Simulation summary

At the r2SCAN+U level, BeMo2O2(P2O7)2 (space group P-421c) shows a volume of 16.6 Å3/atom.

At the DFT (PBE) level, BaEuSc2O5 (space group P4/mmm) shows a site magnetic moment (max.) of 6.53 μ_B, a spontaneous magnetization of 0.00 T, a modulus of the electron spin polarization P(E_F) of 0.0 % and an energy of the lowest non-ferromagnetic order relative to the ferromagnetic state of -1 meV per magnetic atom.

According to r2SCAN+U, Mn2GeO6 (space group Cmmm) has a calculated band gap of 0.84 eV.

At the r2SCAN meta-GGA level, MnFeSi (space group Pnma) shows a formation energy from the elements of -0.35 eV/atom.

According to r2SCAN+U, SrMnO2 (space group Cmc21) has a calculated minimum direct band gap of 2.68 eV.

According to HSE06 hybrid DFT, LiBN2H6 (space group P1) has a magnetization M of 0.00 μ_B/atom.

According to r2SCAN meta-GGA, KSrCd4 (space group Imm2) has a formation energy from the elements of -0.22 eV/atom.

At the optB86b-vdW level, hexagonal GeSb4Te7 shows a mass density of 6.35 g/cm3 and an energy relative to competing phases of 1 meV/atom. In the lab, it shows a density of 6.503 g/cm³ (trigonal, calculated from lattice parameters).

According to PBEsol+DMFT at 600 K, paramagnetic, NaNiO2 (space group Cmcm) (double counting: following, kelvin: 600) has a DMFT band gap in the paramagnetic phase of 0.2 eV, a largest long-lived local moment along one axis in paramagnetic DMFT of 1.0 μ_B and a largest unscreened (instantaneous) local moment along one axis within DMFT of 1.35 μ_B.

According to HSE06 hybrid DFT, Ag2SrSnSe4 (space group I222) has a volume of 27.5 Å3/atom.

According to r2SCAN meta-GGA, the (013) surface of HfMoB2 (space group Amm2) has a γ_surf of 3.25 J/m^2.

According to HSE06 hybrid DFT, BaNd2PtO5 (space group P4/mbm) (remark: 4f levels left out) has a calculated minimum direct band gap of 3.93 eV.